DFT results

Within PET-MAD-S 1.6 (machine-learned potential), Na₆ZnSb₂ (C2/m) is found to have an E_form of -0.36 eV/atom.